formula, symmetry, functional, result
CsNa3(NO3)4, R32, DFT (r2SCAN), nearest-neighbour N–O distance 1.24 Å; nearest-neighbour Na–O distance 2.33 Å; nearest-neighbour Cs–O distance 2.96 Å
glaserite-type K3Na(SeO4)2, P-3m1, DFT (r2SCAN), energy separation between the two highest valence bands 0.00 eV
Cu3Ni2RhO6, C2/m, r2SCAN+U, single-crystal elastic constant C11 194 GPa; single-crystal elastic constant C12 83.8 GPa; single-crystal elastic constant C13 118 GPa; single-crystal elastic constant C22 193 GPa; single-crystal elastic constant C23 119 GPa; single-crystal elastic constant C33 458 GPa
Cs3HSe, Pmmn, r2SCAN+rVV10, average volume per atom 37.0 Å³ per atom
Sr2PdPt3Sb4 (strontium palladium platinum antimonide), P-4m2, hybrid DFT (HSE06), calculated Eg (with SOC) 0.00 eV
ScNi4Ga intermetallic, Cmmm, DFT (r2SCAN), single-crystal elastic constant C44 53.3 GPa; single-crystal elastic constant C55 91.4 GPa; single-crystal elastic constant C66 70.7 GPa
C9H10NO12Pr, P-1, r2SCAN+rVV10, effective hole mass along a direction 7 degrees from the crystallographic b axis 4.7 m_e; hole effective mass at 12° from the a axis 38 m_e
Hf4SiN3, P63/mmc, DFT (r2SCAN), ε2 at 3 eV excluding the intraband (Drude) term 6.0; ε2 at 5 eV excluding the intraband (Drude) term 5.0
Sr2NpSe4, Pbam, r2SCAN+rVV10, hole effective mass along the c axis 2.0 m_e; hole effective mass along [100] 2.9 m_e; hole mass along the b-axis 25 m_e
Y3Ni4Si4 (yttrium nickel silicide), Immm, DFT (r2SCAN), single-crystal elastic constant C11 161 GPa; single-crystal elastic constant C12 80.0 GPa; single-crystal elastic constant C13 100 GPa; single-crystal elastic constant C22 223 GPa; single-crystal elastic constant C23 104 GPa; single-crystal elastic constant C33 221 GPa
MgH4C4O6, C2/c, DFT (r2SCAN), average Mg Bader charge 1.78 e; average H Bader charge 0.37 e; average C Bader charge 1.14 e; average O Bader charge -1.30 e
Li3Sm2DyS6 (lithium samarium dysprosium sulfide), C2/m, DFT (r2SCAN), energy separation between the two highest valence bands 0.11 eV
Sr2In3Bi3 intermetallic, Pmmm, r2SCAN+rVV10, shortest In–In bond length 3.32 Å; nearest-neighbour In–Bi distance 3.41 Å; nearest-neighbour Sr–Bi distance 3.44 Å; shortest Bi–Bi bond length 3.49 Å
Sr4HgI8 (strontium mercury iodide), Cm, r2SCAN+rVV10, calculated energy band gap 3.88 eV
Pd2Cu9Au intermetallic, P4/mmm, DFT (r2SCAN), palladium electric field gradient (Vzz) -0.05 ×10²¹ V/m²; ηQ(Pd) 0.00; magnitude of e²qQ/h at the Pd site 0.786 MHz; frequency of the uppermost Pd NQR line 0.236 MHz
Cu2Cr3HfSe8 (copper chromium hafnium selenide), R-3m, DFT (r2SCAN), Cr spin moment magnitude (with SOC) 2.91 μ_B; net spin moment μS from a spin-orbit calculation 8.54 μB per formula unit